First-principles data

SrGaSbO (space group P6_3mc), free holes by r²SCAN+SOC => (PF/τ)_max (600 K, abs(S) ≥ 100 μV/K) 11 ×10¹⁰ W/(m K² s), (PF/τ)_max (900 K, abs(S) ≥ 100 μV/K) 18 ×10¹⁰ W/(m K² s)
NdTe2 (space group P4/nmm), free carriers (electrons) by r²SCAN+SOC (remark: The undoped crystal's own electrons and holes change the coefficient by 10 μV/K or more up to 10²⁰ per cm³ at 300 K, up to 10²¹ at 600 K and up to 10²¹ at 900 K, and the second set's often at heavier doping and lower temperature too. Those values, of which some even have their sign reversed, hang on the overlap, and on giving electrons and holes the same relaxation time. r2SCAN can close a real gap) => maximum S²σ/τ at 300 K 0.013 ×10¹⁰ W/(m K² s)